With r2SCAN+rVV10, we obtain for AgAlHg₂S₄ (I-42m) a shear modulus of elasticity of 15 GPa and a modulus of elasticity of 42 GPa.

With r²SCAN, we obtain for Bi2O2(SO3) (Pc) a total magnetic moment per atom of 0.00 μ_B/atom.

Calculations on Cl₆Cs₄Mg (R-3c) with r2SCAN+rVV10 yield a K0 of 18 GPa.

With r²SCAN, we obtain for MgMnO₄Ti (Imma) a K0 of 156 GPa.

Calculations on Hf₂N₂Ti (R3m) with r²SCAN yield a ΔHf of -1.60 eV per atom.

Calculations on a (101)-oriented surface of Al₄CeRhSi₂ (P4/mmm) with r²SCAN yield a WF of 3.61 eV.

Calculations on Mg₃SSe₂ (Cc) with HSE06 yield a ΔHf of -1.46 eV per atom.

With r2SCAN+U, we obtain for Ni₃O₆Te (R3) a K0 of 182 GPa.